crystal & space group & case & method & remark & result \\
\hline
5-layer stack of WSe2 in AbA BcB CbC AcA CbC stacking & - & site order: bottom to top, uppercase = anion & r2SCAN+rVV10 & not checked against measurements & valence band maximum relative to the vacuum above (at Γ) -5.080 eV; share of the valence band maximum on layer 1 from the bottom 6 %; share of the valence band maximum on layer 2 from the bottom 30 %; share of the valence band maximum on layer 3 from the bottom 40 %; share of the valence band maximum on layer 4 from the bottom 20 %; share of the valence band maximum on layer 5 from the bottom 4 % \\
quartz (SiO2) & P3221, No. 154 & sulfur-vacancy pair (SO–VSi), charge 0, atom: O with 2 Si at 1.63 to 1.78 Å, 1.7 Å from the defect & r2SCAN ΔSCF & such values missed their lab check & core-level O 1s binding-energy shift (relative to the perfect crystal) -1.32 eV; initial-state part of the O 1s shift (relative to the perfect crystal) -0.81 eV; final-state (screening) part of the O 1s shift (relative to the perfect crystal) -0.51 eV \\
hydroxyl-covered monoclinic HfO2(-111) with OH densities of 2.3 nm⁻² (terminal) and 2.3 nm⁻² (bridging) & - & Hf atom (in Cl2Hf; bonded to 2 Cl, and to 2 O of the surface) of the adsorbed product of the step O-H* + O-HfCl3* → (O)2HfCl2* + HCl (earlier: HfCl4 binds at O-H and loses Cl as HCl), 0.76 nm⁻² coverage & r2SCAN+rVV10 & the product may have lower forms & shortest bond length Hf-Cl 2.35 Å; longest bond length Hf-Cl 2.39 Å; shortest bond length Hf-O (to the surface) 1.87 Å; longest bond length Hf-O (to the surface) 1.92 Å; height above the adsorbate-free surface's top heavy atom 0.9 Å \\
amorphous phase of InGaZnO4 (3 K/ps quench) & - & O atom (bonded to 3 In and 1 Ga at 1.94 to 2.27 Å), quenched, defect-free, sample ID 1 & DFT-r2SCAN & such values missed their lab check; a learned potential made the glass & quadrupole coupling C_Q of ¹⁷O 2.82 MHz; field-gradient asymmetry η 0.54 \\
amorphous 5:1:3 indium-gallium-zinc oxide & - & In atom (with a share of the trapped electrons; neighbours O at 2.18, 2.19, 2.28, 2.31 and 2.52 Å; nearest metal In at 2.91 Å; 1.89 Å from the defect) at an O vacancy holding one H (charge -1; as H on metal; the missing O was bonded to 2 In, 1 Ga and 1 Zn; nearest metals In at 1.8 Å, In at 1.9 Å, In at 2.7 Å, In at 3.3 Å and Ga at 3.6 Å) & LAK ΔSCF on r2SCAN geometries & not checked against measurements; a learned potential made the glass; it may ionize in a larger cell; metals trap two of the electrons, and in HSE06 such forms are almost never as stable as charge +1; without the cell's charged background, about 0.2 eV higher per unit of positive charge & core-level In 3d binding-energy shift (relative to its element's mean in the defect-free film) -0.39 eV \\
bare Mo(110) & - & tetrakis(dimethylamido)hafnium adsorbed on a full inhibitor layer of aniline (bound by aniline → C6H6N* + ½ H2; 2.6 per nm²), 1.54 nm² cell & r2SCAN+rVV10 & not checked against measurements & molecular adsorption energy (negative if bound) -0.89 eV \\
amorphous 1:2:1 indium-gallium-zinc oxide & - & O atom (bonded to 1 In, 1 Ga and 2 Zn; 2.28 Å from the defect) at an O vacancy holding two H (charge +2; as one H on metal and a hydroxyl; the missing O was bonded to 1 Ga and 3 Zn; nearest metals Zn at 1.8 Å, Zn at 1.9 Å, Zn at 2.1 Å, Ga at 2.4 Å and In at 3.4 Å) & HSE06 on r2SCAN geometries & such values missed their lab check; a learned potential made the glass & quadrupole coupling C_Q of ¹⁷O -2.43 MHz \\
gas-phase dissociative electron attachment e⁻ + SiCl2(OMe) → SiCl(OMe) + Cl⁻ & - & - & CCSD(T)//ωB97X-D3(BJ) & not checked against measurements & thermochemical threshold energy at 0 K -0.89 eV \\
amorphous 1:4:1 indium-gallium-zinc oxide & - & Ga atom (with a share of the trapped electrons; neighbours O at 1.91, 1.98, 2.00 and 2.13 Å; nearest metal Ga at 2.67 Å; 1.66 Å from the defect) at an O vacancy (charge 0; the missing O was bonded to 1 In and 2 Ga; nearest metals Ga at 1.3 Å, Ga at 1.7 Å, In at 2.5 Å, Ga at 3.1 Å and Ga at 3.4 Å) & DFT-r2SCAN & a learned potential made the glass & gain of s electrons in the atom's sphere (relative to the same atom without the defect) 0.06 \\
loss of the CH2C(CH)CH2 ligand from adsorbed Ru(CH2C(CH)CH2)(CO)3, giving Ru(CO)3* + CH2C(CH)CH2*, on Ru(10-11) & - & - & harmonic transition-state theory on optB88-vdW//rev-vdW-DF2 & the same calculation in rev-vdW-DF2 missed its lab check on barriers; a ligand is bound by another atom than usual; only an estimate, as no saddle converged & log10 of the backward rate constant in s⁻¹ (300 °C, per site at unit coverages) 8.9 \\
methylated silica glass (SiCOH) with three Si atoms for every two methyl groups (simulation cell Si27C18O45H54) & - & reaction Si-CH3 + H2S → Si-SH + CH4 of one molecule with one Si-CH3 bond, at one 1.84 Å Si–C linkage selected for a low-energy saddle point, target Si bonded to 3 O and 1 C, leaving C to 3 H and 1 Si, with Si–C–X angles of 109°, 112° and 112° & r2SCAN+rVV10 & the glass is a bond-switching model & computed gap of the cell at Γ (before the molecule comes) 6.23 eV; computed gap of the cell at Γ (with the molecule beside it, before it reacts) 4.78 eV; computed gap of the cell at Γ (at the transition state) 4.29 eV; computed gap of the cell at Γ (in the product) 5.32 eV \\
isolated Ir adatom on Ir(111) with 0.25 ML of Ni substituted into the surface layer & - & - & RPBE & not checked against measurements; the added element's arrangement is assumed & hopping diffusion barrier in the easiest direction 0.713 eV; barrier for exchange with a surface atom 1.357 eV \\